DFT results

When a surface Zr atom (bonded to 6 O, and to C of the adsorbate; 1.3 Å below the adsorbate-free surface's top heavy atom; one of 3 alike) beside intact adsorbed MgCp2 on bare m-ZrO₂(1̄11) surface (surface concentration Γ = 0.75 nm⁻²) is calculated with PBEsol ΔSCF on r2SCAN+rVV10 geometries (remark: its lab check passed, but had no case like this; partly dissociated, with a bond stretched by over 18%; less sure for a transition metal in a compound), the core-level Zr 3d5/2 binding-energy shift (relative to the substrate's own line) is 0.01 eV.